* MnAu2Sn6 (space group Immm, No. 71), (001) face, 14.3 Å thin film: HSE calculated E_gap 0.00 eV
* Mg3S2Se (space group Immm, No. 71), (010) face, 10.6 Å thin film: GGA-PBEsol calculated E_gap 2.22 eV